Computed values

HSE06 run on AgCuAlGaSe4 [Pm] finished: V/N = 23.5 Å3/atom
LDA run on Cs4O5At [I4, no. 79] (remark: doubtful: the average over energy may be far from the value at the Fermi level itself, and can even change the other way) finished: electronic density of states near the Fermi level (within about 0.4 eV) = 0.292 states/eV per atom